* Ca2Ni2O5 (Pbam, no. 55): r2SCAN+U magnetic moment per atom 0.22 μB per atom
* Co2O7Rb2Sr2 (P-31m, no. 162): r2SCAN+U magnetic moment per atom 0.00 μB per atom
* Rb2Mn2O3(SeO3)2 (R3m): r2SCAN+U magnetic moment per atom 0.00 μB per atom
* Ta2W2O11 (R-3m): PBE magnetic moment per atom 0.00 μB per atom
* Bi5Na3Ni2O18Sr2 (Cm, no. 8): r2SCAN+U (remark: the magnetic order is undecided) magnetic moment per atom 0.13 μB per atom
* Cs2GeS4 (C2/m, no. 12): r2SCAN+rVV10 magnetic moment per atom 0.00 μB per atom
* K2TiO3 (Cmcm): HSE06 magnetic moment per atom 0.00 μB per atom
* AgLuAu2Cl6 (P-1): r2SCAN magnetic moment per atom 0.00 μB per atom
* BaCaO6SrW (F-43m, no. 216): r2SCAN magnetic moment per atom 0.00 μB per atom
* EuRh2Sn (Cmcm, no. 63): PBE magnetic moment per atom 1.66 μB per atom
* LaMnNi4 (Cmmm, no. 65): r2SCAN magnetic moment per atom 0.82 μB per atom
* AlF6Fe (R-3, no. 148): r2SCAN+U magnetic moment per atom 0.00 μB per atom